1. clean Cu(111) surface versus an a-SiO2 surface with 4.1 OH groups per nm², initial uptake of methoxo(methyl)bis(methylcyclopentadienyl)hafnium after the inhibitor pyridine (100 Pa; a layer with a one-molecule gap in each cell wherever it stays), precursor at 10 Pa: transition-state theory on r2SCAN+rVV10 (no better than guessing on published processes) (remark: this method missed its lab check on sticking probabilities; first steps on ideal surfaces, not a film's selectivity; one patch of a glass that a learned potential made; the limits are for a further step that takes 1 s or no time; the reference surface relaxed to a lower form; the slab has a lower form; this approach missed its lab check on selectivity; uptake on Cu(111) may be too low) lower bound on the uptake rate on Cu(111) relative to that on SiO2 at 150 °C, as log10 -22.9, lower bound on the uptake rate on Cu(111) relative to that on SiO2 at 250 °C, as log10 -21.4, lower bound on the uptake rate on Cu(111) relative to that on SiO2 at 350 °C, as log10 -4.3, upper limit of the common logarithm of the uptake rate on Cu(111) divided by that on SiO2, 150 °C -9.9, upper limit of the common logarithm of the uptake rate on Cu(111) divided by that on SiO2, 250 °C -8.4, upper limit of the common logarithm of the uptake rate on Cu(111) divided by that on SiO2, 350 °C 0.0